Within r²SCAN-D4//ωB97X-D3(BJ), the gas-phase dissociative electron attachment e⁻ + ZrCpF3 → ZrF3 + Cp⁻ (remark: not checked against measurements) is found to have a minimum energy thermochemically required for the reaction at 0 K of 2.32 eV.
Within r²SCAN-D4//ωB97X-D3(BJ), the gas-phase dissociative electron attachment e⁻ + 4-MeOC6H4NH2 → C6H6N (SMILES Nc1cc[c]cc1) + OCH3⁻ (parent molecule: 4-methoxyaniline) (remark: not checked against measurements) is found to have a minimum energy thermochemically required for the reaction at 0 K of 2.58 eV.